crystal, case, method, remark, segregation energy relative to the most stable bulk Ru site (negative = bound) [eV]
C guest atom in an interstitial hole of the asymmetric 70° (10 6̄ 4̄ 1)/(8 6̄ 2̄ 9̄) grain boundary of A3 (hcp) Ru, "site ranked 49 of 94 by stability with a machine-learned interatomic potential (1 = most stable), 0.99 solute atoms/nm²", PBEsol, not checked against measurements, -0.42